Calculated properties

1. beta-rubidium oxalate: DFT-r2SCAN rms vibrational amplitude of rubidium along a single axis at T = 298 K 0.142 angstrom, rms vibrational amplitude of carbon along a single axis at T = 298 K 0.119 angstrom, rms vibrational amplitude of oxygen along a single axis at T = 298 K 0.156 angstrom
2. TiTa3C4 (Pm-3m, no. 221): DFT-r2SCAN rms vibrational amplitude of titanium along a single axis at T = 298 K 0.055 angstrom, rms vibrational amplitude of tantalum along a single axis at T = 298 K 0.050 angstrom, rms vibrational amplitude of carbon along a single axis at T = 298 K 0.056 angstrom
3. YCuS2 (P2_12_12_1, no. 19): DFT-r2SCAN rms vibrational amplitude of yttrium along a single axis at T = 298 K 0.091 angstrom, rms vibrational amplitude of copper along a single axis at T = 298 K 0.131 angstrom, rms vibrational amplitude of sulfur along a single axis at T = 298 K 0.090 angstrom
4. LiDyS2 (R-3m, no. 166): DFT-r2SCAN rms vibrational amplitude of lithium along a single axis at T = 298 K 0.194 angstrom, rms vibrational amplitude of dysprosium along a single axis at T = 298 K 0.088 angstrom, rms vibrational amplitude of sulfur along a single axis at T = 298 K 0.090 angstrom
5. Hf2ZrN4 (Cmcm, no. 63): DFT-r2SCAN rms vibrational amplitude of hafnium along a single axis at T = 298 K 0.056 angstrom, rms vibrational amplitude of zirconium along a single axis at T = 298 K 0.065 angstrom, rms vibrational amplitude of nitrogen along a single axis at T = 298 K 0.066 angstrom
6. Y3Au3Sb4 (I-43d, no. 220): DFT-r2SCAN rms vibrational amplitude of yttrium along a single axis at T = 298 K 0.096 angstrom, rms vibrational amplitude of gold along a single axis at T = 298 K 0.096 angstrom, rms vibrational amplitude of antimony along a single axis at T = 298 K 0.085 angstrom
7. Ba2NBr (R-3m, no. 166): r2SCAN+rVV10 rms vibrational amplitude of barium along a single axis at T = 298 K 0.109 angstrom, rms vibrational amplitude of nitrogen along a single axis at T = 298 K 0.142 angstrom, rms vibrational amplitude of bromine along a single axis at T = 298 K 0.127 angstrom
8. YCrSeO6 (P-31c): r2SCAN+U rms vibrational amplitude of yttrium along a single axis at T = 298 K 0.067 angstrom, rms vibrational amplitude of chromium along a single axis at T = 298 K 0.059 angstrom, rms vibrational amplitude of selenium along a single axis at T = 298 K 0.054 angstrom, rms vibrational amplitude of oxygen along a single axis at T = 298 K 0.074 angstrom
9. β-potassium silanide: DFT-r2SCAN rms vibrational amplitude of potassium along a single axis at T = 298 K 0.167 angstrom, rms vibrational amplitude of silicon along a single axis at T = 298 K 0.156 angstrom, rms vibrational amplitude of hydrogen along a single axis at T = 298 K 0.214 angstrom
10. Mg6SiO8 (Fm-3m, no. 225): DFT-r2SCAN rms vibrational amplitude of magnesium along a single axis at T = 298 K 0.064 angstrom, rms vibrational amplitude of silicon along a single axis at T = 298 K 0.052 angstrom, rms vibrational amplitude of oxygen along a single axis at T = 298 K 0.061 angstrom
11. YCu7O12 (Im-3): DFT-r2SCAN rms vibrational amplitude of yttrium along a single axis at T = 298 K 0.071 angstrom, rms vibrational amplitude of copper along a single axis at T = 298 K 0.057 angstrom, rms vibrational amplitude of oxygen along a single axis at T = 298 K 0.073 angstrom
12. CuNi3O4 (Cmmm, no. 65): r2SCAN+U rms vibrational amplitude of copper along a single axis at T = 298 K 0.067 angstrom, rms vibrational amplitude of nickel along a single axis at T = 298 K 0.063 angstrom, rms vibrational amplitude of oxygen along a single axis at T = 298 K 0.072 angstrom
13. RuPS (P2_1/c, no. 14): DFT-r2SCAN rms vibrational amplitude of ruthenium along a single axis at T = 298 K 0.047 angstrom, rms vibrational amplitude of phosphorus along a single axis at T = 298 K 0.057 angstrom, rms vibrational amplitude of sulfur along a single axis at T = 298 K 0.056 angstrom
14. Rb2As3 (Fmmm, no. 69): r2SCAN+rVV10 rms vibrational amplitude of rubidium along a single axis at T = 298 K 0.164 angstrom, rms vibrational amplitude of arsenic along a single axis at T = 298 K 0.171 angstrom
15. BaAl2SnS6 (C2/c, no. 15): r2SCAN+rVV10 rms vibrational amplitude of barium along a single axis at T = 298 K 0.110 angstrom, rms vibrational amplitude of aluminum along a single axis at T = 298 K 0.098 angstrom, rms vibrational amplitude of tin along a single axis at T = 298 K 0.106 angstrom, rms vibrational amplitude of sulfur along a single axis at T = 298 K 0.105 angstrom
16. calcite lutetium borate: DFT-r2SCAN rms vibrational amplitude of lutetium along a single axis at T = 298 K 0.070 angstrom, rms vibrational amplitude of boron along a single axis at T = 298 K 0.072 angstrom, rms vibrational amplitude of oxygen along a single axis at T = 298 K 0.085 angstrom
17. Sr6CaHf(BO3)6 (R-3, no. 148): DFT-r2SCAN rms vibrational amplitude of strontium along a single axis at T = 298 K 0.091 angstrom, rms vibrational amplitude of calcium along a single axis at T = 298 K 0.083 angstrom, rms vibrational amplitude of hafnium along a single axis at T = 298 K 0.067 angstrom, rms vibrational amplitude of boron along a single axis at T = 298 K 0.081 angstrom, rms vibrational amplitude of oxygen along a single axis at T = 298 K 0.099 angstrom
18. RbGaH2AsO4F3 (C2/c): DFT-r2SCAN rms vibrational amplitude of rubidium along a single axis at T = 298 K 0.164 angstrom, rms vibrational amplitude of gallium along a single axis at T = 298 K 0.099 angstrom, rms vibrational amplitude of hydrogen along a single axis at T = 298 K 0.191 angstrom, rms vibrational amplitude of arsenic along a single axis at T = 298 K 0.113 angstrom, rms vibrational amplitude of oxygen along a single axis at T = 298 K 0.154 angstrom, rms vibrational amplitude of fluorine along a single axis at T = 298 K 0.134 angstrom
19. HfGeTe (P4/nmm, no. 129): r2SCAN+rVV10 rms vibrational amplitude of hafnium along a single axis at T = 298 K 0.065 angstrom, rms vibrational amplitude of germanium along a single axis at T = 298 K 0.074 angstrom, rms vibrational amplitude of tellurium along a single axis at T = 298 K 0.068 angstrom
20. La2P4O13 (lanthanum tetraphosphate) (C2/c, no. 15): DFT-r2SCAN rms vibrational amplitude of lanthanum along a single axis at T = 298 K 0.076 angstrom, rms vibrational amplitude of phosphorus along a single axis at T = 298 K 0.080 angstrom, rms vibrational amplitude of oxygen along a single axis at T = 298 K 0.110 angstrom
21. LiCa4B3N6 (Im-3m, no. 229): DFT-r2SCAN rms vibrational amplitude of lithium along a single axis at T = 298 K 0.118 angstrom, rms vibrational amplitude of calcium along a single axis at T = 298 K 0.085 angstrom, rms vibrational amplitude of boron along a single axis at T = 298 K 0.081 angstrom, rms vibrational amplitude of nitrogen along a single axis at T = 298 K 0.093 angstrom
22. ZrFeP (Pnma, no. 62): DFT-r2SCAN rms vibrational amplitude of zirconium along a single axis at T = 298 K 0.059 angstrom, rms vibrational amplitude of iron along a single axis at T = 298 K 0.074 angstrom, rms vibrational amplitude of phosphorus along a single axis at T = 298 K 0.066 angstrom
23. tetragonal CsN3 (I4/mcm): DFT-r2SCAN rms vibrational amplitude of cesium along a single axis at T = 298 K 0.181 angstrom, rms vibrational amplitude of nitrogen along a single axis at T = 298 K 0.202 angstrom
24. In2Ge2O7 (indium germanate) (Fd-3m, no. 227): DFT-r2SCAN rms vibrational amplitude of indium along a single axis at T = 298 K 0.083 angstrom, rms vibrational amplitude of germanium along a single axis at T = 298 K 0.054 angstrom, rms vibrational amplitude of oxygen along a single axis at T = 298 K 0.075 angstrom
25. CaAl2Si2 (P-3m1): DFT-r2SCAN rms vibrational amplitude of calcium along a single axis at T = 298 K 0.095 angstrom, rms vibrational amplitude of aluminum along a single axis at T = 298 K 0.088 angstrom, rms vibrational amplitude of silicon along a single axis at T = 298 K 0.083 angstrom
26. CaPdF6 (P-31c, no. 163): DFT-r2SCAN rms vibrational amplitude of calcium along a single axis at T = 298 K 0.118 angstrom, rms vibrational amplitude of palladium along a single axis at T = 298 K 0.100 angstrom, rms vibrational amplitude of fluorine along a single axis at T = 298 K 0.144 angstrom
27. MgCrBO4 (Pnma, no. 62): r2SCAN+U rms vibrational amplitude of magnesium along a single axis at T = 298 K 0.066 angstrom, rms vibrational amplitude of chromium along a single axis at T = 298 K 0.054 angstrom, rms vibrational amplitude of boron along a single axis at T = 298 K 0.061 angstrom, rms vibrational amplitude of oxygen along a single axis at T = 298 K 0.062 angstrom
28. BiSbTe3 (R3m): r2SCAN+rVV10 rms vibrational amplitude of bismuth along a single axis at T = 298 K 0.127 angstrom, rms vibrational amplitude of antimony along a single axis at T = 298 K 0.129 angstrom, rms vibrational amplitude of tellurium along a single axis at T = 298 K 0.114 angstrom
29. Cs2Rb2ZnAs2 (R-3m, no. 166): r2SCAN+rVV10 rms vibrational amplitude of cesium along a single axis at T = 298 K 0.184 angstrom, rms vibrational amplitude of rubidium along a single axis at T = 298 K 0.204 angstrom, rms vibrational amplitude of zinc along a single axis at T = 298 K 0.156 angstrom, rms vibrational amplitude of arsenic along a single axis at T = 298 K 0.175 angstrom
30. Ca2WO5 (C2, no. 5): DFT-r2SCAN rms vibrational amplitude of calcium along a single axis at T = 298 K 0.087 angstrom, rms vibrational amplitude of tungsten along a single axis at T = 298 K 0.076 angstrom, rms vibrational amplitude of oxygen along a single axis at T = 298 K 0.101 angstrom
31. RuSiP3O11 (R-3c, no. 167): DFT-r2SCAN rms vibrational amplitude of ruthenium along a single axis at T = 298 K 0.065 angstrom, rms vibrational amplitude of silicon along a single axis at T = 298 K 0.073 angstrom, rms vibrational amplitude of phosphorus along a single axis at T = 298 K 0.073 angstrom, rms vibrational amplitude of oxygen along a single axis at T = 298 K 0.097 angstrom
32. Sr2Cu3O4Cl2 (I4/mmm, no. 139): DFT-r2SCAN rms vibrational amplitude of strontium along a single axis at T = 298 K 0.097 angstrom, rms vibrational amplitude of copper along a single axis at T = 298 K 0.091 angstrom, rms vibrational amplitude of oxygen along a single axis at T = 298 K 0.104 angstrom, rms vibrational amplitude of chlorine along a single axis at T = 298 K 0.123 angstrom